We ran r2SCAN meta-GGA on cubic GdGaO₃ (space group Pm3̄m) and found that its formation energy per atom is -2.78 eV atom⁻¹. We ran DFT (PBEsol) on tetragonal ZnAl₂O₄ (space group P4̄2m) and found that its formation energy per atom is -2.51 eV atom⁻¹. When ZnAl2O4 (cubic, Fd-3m) is measured, the formation enthalpy is -2071.1 kJ/mol (298 K). When NiVGe (space group I4/mmm) is calculated with WC (remark: doubtful: it includes the strain energy of another functional's geometry), the formation energy per atom is -0.21 eV atom⁻¹. When monoclinic H₈Co₃P₂O₁₂ (space group P2₁/c) is calculated with r2SCAN meta-GGA, the formation energy per atom is -1.50 eV atom⁻¹.